GGA-PBEsol gives the (0001) facet of Cu3Si [No. 194] (film thickness 10.2 Å) a computed VBM–CBM gap of 0.00 eV.
GGA-PBEsol gives a (110) film of Ag3PtZn4 (slab thickness of about 8 Å) a vacuum work function of 4.60 eV.
r²SCAN+rVV10 gives CuNiV2 [No. 123] an E_f of -0.04 eV atom⁻¹.
r²SCAN predicts that KAgF5 [C2/m] has a computed VBM–CBM gap of 0.00 eV.
r²SCAN predicts that a neutral P vacancy (next to 1 Al and 3 In) in InGaAl2P4 [R3m] (32-atom cell, from the pure elements) has an E_f of 2.66 eV.
r²SCAN+SOC gives a neutral N vacancy (site 3 of 3) in HfZr2N3 [P-6m2] (48-atom cell) a density of states within about 0.4 eV of the Fermi energy of 0.270 states/eV per atom.
DFT-LDA gives a sheet of SV2 [No. 129] (thickness 1 layer) a vacuum work function of 4.58 eV.
HISS predicts that the (001) facet of Al5Pd6 [No. 71] (film thickness 12.9 Å) has a density of states within about 0.2 eV of the Fermi energy of 0.298 states/eV per atom.
LC-ωPBE gives a neutral vacancy on the oxygen sublattice (site 2 of 2) in Ca2Mn2O2SSe [No. 1] (32-atom supercell) a computed largest eigenvalue gap in the neighborhood of the Fermi level of 7.032 eV, a computed gap between the highest occupied and lowest unoccupied levels of 7.032 eV, a net spin magnetization integrated over the cell of 0.000 μB and a largest single-site spin moment (m_max) of 4.204 μB.
HSE gives CuNNa2 [No. 123] (remark: doubtful: it includes the strain energy of another functional's geometry) a ΔE_mix vs. Pm-3m Cu3N and Pm-3m Na3N of -211.8 meV atom⁻¹.
GGA-PBEsol gives CsHO [No. 62] an E_f of -1.36 eV atom⁻¹. Experiment gives CsHO (Cmcm) a formation enthalpy of -417.2 kJ/mol (298 K).
GGA-PBEsol predicts that a (001) film of NaSbS2 (about 11 Å thick, with Tl for the outermost Na) has an average nearest-neighbor distance of 2.577 Å, a vertical height h between the lowest and highest atoms of 10.60 Å and a nearest-neighbor distance between a substituted site and the rest of the film of 3.009 Å.
GGA-PBEsol gives InSn2Sb [I-42d] a cell volume per atom of 34.9 Å³ per atom.
GGA-PBEsol predicts that the (001) facet of α-O4TeV [No. 14] (film thickness 12.1 Å) has a net magnetization of 0.17 μB/atom.
r²SCAN gives the (11-20) facet of ordered Mg0.2Cd0.8S [No. 160] (film thickness 8.2 Å) an ionization energy of 6.34 eV.
BEEF-vdW predicts that the (001) facet of LuSn2 [No. 63] (film thickness 10.6 Å) has a vacuum work function of 4.09 eV.